First-principles data

At the r2SCAN+rVV10 level, AlBAsSb (space group Pmm2) shows a D(E) averaged from about 0.2 eV below to about 0.2 eV above E_F of 0.036 states/eV per atom.